C₉H₁₄I₆N₂O₄ (P2₁) was studied in rVV10, where its CBM effective mass equals 1.94 m0.